Calculated properties

compound  space group  system  theory  result
(001) NiHf2C surface  Cmcm, orthorhombic  5.1 Å thick film  vdW-DF3-opt2  density of electronic states g(E) within roughly 0.2 eV on either side of the Fermi level 0.707 states/eV per atom
BiZn2Au10  P-1, triclinic  neutral vacant zinc site, 26-atom supercell  HSE  density of electronic states g(E) within roughly 0.4 eV on either side of the Fermi level 0.301 states/eV per atom